Crystal, Space group, Functional, Result
rhombohedral CdGaSSb, #160, AFQMC on cohesion (against r2SCAN), cohesive energy correction ΔE_coh from AFQMC 0.12 eV atom⁻¹
HfFeAl5, P4/mmm, r2SCAN, theoretical density 5.49 g cm⁻³; E_compound − E_competing phases 26 meV per atom; E_coh 4.50 eV atom⁻¹; total density of states (TDOS) at EF 0.42 per eV per atom